| Compound | System | Method | Remark | log₁₀ of the uptake selectivity ratio, oxidized Cu over SiO$_2$, at 250 °C | log₁₀ of the uptake selectivity ratio, oxidized Cu over SiO$_2$, at 400 °C | log₁₀ of the uptake selectivity ratio, oxidized Cu over SiO$_2$, at 550 °C |
|---|---|---|---|---|---|---|
| Cu$_2$O(100) (native Cu oxide model, 5.6 bridging OH/nm²) vs. a-SiO$_2$ (4.1 OH/nm²) | initial uptake of MoCl5 with no inhibitor, precursor at 10 Pa | transition-state theory on optB88-vdW//r2SCAN+rVV10 (no better than guessing on published processes) | r2SCAN+rVV10 missed its lab check on sticking probabilities; first steps on ideal surfaces, not a film's selectivity; one patch of a glass that a learned potential made; the slab has a lower form; this approach missed its lab check on selectivity; uptake on SiO2 may be too low; uptake on oxidised Cu may be too high | 0.0 | 0.4 | 1.0 |